Simulation summary

Within r²SCAN, Si5 Sr3 Tm2 (P21/m) is found to have an E_f of -0.61 eV atom⁻¹.
Within r2SCAN+rVV10, Au5 Be1 Sb3 V1 (P4/mmm) is found to have an E_f of 0.14 eV atom⁻¹.
cubic Cs3Sb was studied in r2SCAN+rVV10, where its E_f equals -0.57 eV atom⁻¹.
Within r²SCAN, ZrSi2-type HfSi2 is found to have an E_f of -0.56 eV atom⁻¹.
Within r2SCAN+rVV10, BiAuSc2O6 (Cmmm) is found to have an E_f of -2.36 eV atom⁻¹.
I4 Mn1 V1 (Fdd2) was studied in r2SCAN+U+rVV10, where its E_f equals -0.74 eV atom⁻¹.
Within r2SCAN+rVV10, Bi2IrO5 (P1) is found to have an E_f of -1.15 eV atom⁻¹.
Cr1 O4 Os1 (Pnc2) was studied in r2SCAN+U, where its E_f equals -1.70 eV atom⁻¹.